HSE06 on r2SCAN geometries run on amorphous InGaZnO4 of low density (5.24 g/cm³), Zn atom (bonded to 3 O and 1 H; to 4 O without the defect; 1.89 Å from the defect) at an O vacancy holding one H (charge +1; as H on metal; the missing O was bonded to 1 In, 2 Ga and 1 Zn; nearest metals Ga at 2.0 Å, Ga at 2.0 Å, Zn at 2.1 Å, In at 2.4 Å and Zn at 3.7 Å) (remark: such values missed their lab check; a learned potential made the glass; the structure isn't a minimum in HSE06) finished: electric quadrupole interaction constant C_Q(⁶⁷Zn) = -35.1 MHz